DFT results

monoclinic TlKSiSe3 (No. 12) was studied in r2SCAN+rVV10, where its cell volume per atom equals 29 Å3/atom.

calcite-type VBO3 (No. 167) was studied in r2SCAN+U, where its E_above_hull equals 0.0 meV per atom and its ρ equals 4.05 g cm⁻³.